Computed values

Sb [Pm-3m], started as R-3m by vdW-DF => electronic DOS in a window of about ±0.4 eV centered on the Fermi energy 0.559 states/eV per atom
Mo2NbSe8W [P3m1, No. 156] by GFN1-xTB (tight binding) => electronic DOS in a window of about ±0.4 eV centered on the Fermi energy 0.278 states/eV per atom